Computed values

Within LDA, LiFe6P4 in No. 187 (remark: doubtful: it relaxed to a cell whose proportions differ from the given one's by over 8%) is found to have a net magnetization of 0.00 μB per atom.

Within PBEsol, H2MnFeO4 in No. 26 (pressure: 6 GPa) is found to have a net magnetization of 0.16 μB per atom.